formula & symmetry & case & method & remark & result \\
\hline
C & Fd-3m & Mg on C's site next to N on C's site, charge 0, spin 1/2, about Cs symmetry, nucleus: C with 3 C at 1.48 to 1.49 Å and 1 Mg at 1.84 Å, 3.0 Å from the atom with the most spin, mean of 2 alike & r2SCAN on HSE06 geometries & in a test radical the isotropic part was over 25% off the all-electron value & A$_{iso}$(¹³C) 15.8 MHz; axial component b of the carbon-13 hyperfine tensor (A∥ = a + 2b) 11.0 MHz \\
3C-SiC & F$\bar{4}$3m & defect pair of a B substitutional on C and a B substitutional on C, 3C polytype, charge -1, spin 1/2, about C2v symmetry, nucleus: C with 4 Si at 1.88 to 1.91 Å, 3.11 Å from the atom with the most spin, mean of 2 alike & DFT-HSE06 & - & A$_{iso}$(¹³C) 19.3 MHz; axial component b of the carbon-13 hyperfine tensor (A∥ = a + 2b) 5.00 MHz; spin density integrated over the atom's Voronoi cell 0.048 electrons; s-projected spin magnetization within the atom's PAW sphere 0.004 electrons; atomic p spin population ρ$_p$ (PAW sphere) 0.027 electrons \\